First-principles data

a free-standing (101) film of 6 cation layers cut from rutile (P42/mnm) TiO2 (2×1 cell, with 2 × (O added as a peroxide) on each face per 50 Å² cell) was studied in one-shot HSE06 on r2SCAN+rVV10 orbitals and geometries (remark: not checked against measurements; one-shot gaps come out too wide in this compound; the k-mesh can miss a band edge), where its electron affinity E_vac − EC (bulk EC, avg. of both faces) equals 4.25 eV.

an isolated slab with 6 metal-atom layers built from bulk ferroelectric Pca21 ZrO2 in the (001) orientation (2 adsorbed H2O per face in a 27 Å² cell, negative face given 1 H⁺ taken from the positive face, polar direction c) was studied in one-shot HSE06 on r2SCAN+rVV10 orbitals and geometries (remark: not checked against measurements; sensitive to the arrangement of H; the k-mesh can miss a band edge), where its electron affinity E_vac − EC (bulk EC, surface with positive bound polarization charge) equals 1.18 eV and its EA (bulk band edge, negative polar face) equals 0.66 eV.

a free-standing (110) film of 4 cation layers cut from tetragonal (P42/nmc) HfO2 (indexed on a 3.6 × 3.6 × 5.2 Å cell, bare, held to its symmetry) was studied in one-shot HSE06 on r2SCAN+rVV10 orbitals and geometries (remark: not checked against measurements; keeps its phase only while its symmetry is held; the k-mesh can miss a band edge), where its electron affinity E_vac − EC (bulk EC, avg. of both faces) equals 2.71 eV.

an isolated slab with 6 metal-atom layers built from bulk ferroelectric Pca21 Hf0.5Zr0.5O2 in the (010) orientation (clean slab, biaxial strain of +1.5%, polar axis along c, alternating Hf/Zr layers) was studied in r2SCAN+rVV10 (remark: not checked against measurements; it may have no barrier to the lower form; only metastable; the k-mesh can miss a band edge), where its electron affinity E_vac − EC (bulk EC, avg. of both faces) equals 3.34 eV.

a freestanding (210)-oriented film of rocksalt MgO (Fm-3m, 16 cation layers thick) (2×1 slab, coverage of 2 H2O per 39 Å² on each face) was studied in one-shot HSE06 on r2SCAN+rVV10 orbitals and geometries (remark: not checked against measurements; sensitive to the arrangement of H; the k-mesh can miss a band edge), where its electron affinity E_vac − EC (bulk EC, avg. of both faces) equals -0.73 eV.

the 3-cation-layer α-Ga2O3(01-12) slab (corundum, R-3c) in vacuum (Miller indices referred to a 5.0 × 5.0 × 13.4 Å cell, clean surface) was studied in one-shot HSE06 on r2SCAN+rVV10 orbitals and geometries (remark: not checked against measurements; the k-mesh can miss a band edge), where its E_vac − E_CBM(bulk) at the surface with the higher vacuum level equals 4.76 eV and its bulk-based EA of the surface with the lower E_vac equals 3.37 eV.

Within r2SCAN+rVV10, a free-standing (101) film of 4 cation layers cut from rutile (P42/mnm) SnO2 (bare) (remark: not checked against measurements; the k-mesh can miss a band edge) is found to have an electron affinity E_vac − EC (bulk EC, avg. of both faces) of 6.11 eV.